crystal & symmetry & case & method & remark & result \\
\hline
LaLuO3 & No. 12 & - & DFT-PBEsol & - & isotropic aggregate V_S 2.375 km s⁻¹; θ_D from the mean sound velocity 326.4 K \\
Cu2CdSiS4 & Pmn21 & Fe substituting for Si, 1 in 4 & r²SCAN+rVV10 & - & M_tot per cell 4 μB; largest local magnetic moment (spin contribution) 3.488 μB \\
delta-MoN & No. 186 & iron replacing molybdenum (site 1 of 2), 1 in 16 & DFT-r2SCAN & - & a-axis lattice constant 5.741 Å; c-axis lattice parameter 5.608 Å; average distance from the dopant site to its 6 nearest neighbors 2.171 Å; change in average atomic volume -0.412 % \\
(110)-oriented Ta2CN surface & No. 36 & 8.2 Å film & DFT-r2SCAN & - & surface energy σ 2.9 J m-2 \\
InGaAl5P7 & No. 160 & neutral phosphorus-on-aluminum antisite (site 3 of 5), 42-atom cell, from the pure elements & DFT-r2SCAN & doubtful: it includes the strain energy of another functional's geometry & formation enthalpy 3.5 eV \\
reidite (ZrSiO4) & - & chromium replacing zirconium, 1 in 8 & mTASK & - & M_tot per cell 2.009 μB; largest local magnetic moment (spin contribution) 2.759 μB \\
(110)-oriented YSc2Al surface & No. 99 & 7.0 Å film & DFT-r2SCAN & - & electron work function 3.2 eV \\
TiCr2 & No. 227 & hafnium replacing titanium, 1 in 8 & LAK & doubtful: it includes the strain energy of another functional's geometry & energy of substitution 0.1 eV \\
SrPO3F & No. 14 & sulfur replacing fluorine, 1 in 4 & TASK & - & M_tot per cell 1 μB; largest local magnetic moment (spin contribution) 0.517 μB \\
(111)-oriented Ca2Rh surface & No. 225 & 3.9 Å film & DFT-r2SCAN & - & average DOS within approximately ±0.2 eV of the Fermi level 0.760 states/eV per atom \\
FeCoGa & No. 107 & neutral iron-on-cobalt antisite, 27-atom cell, from the pure elements & DFT-r2SCAN & doubtful & formation enthalpy 0.2 eV \\
TiTa3Nb2C3 & No. 156 & neutral vacant carbon site (site 3 of 3), 36-atom cell, from the pure elements & MACE-MPA-0 (machine-learned potential) & - & formation enthalpy 2.5 eV \\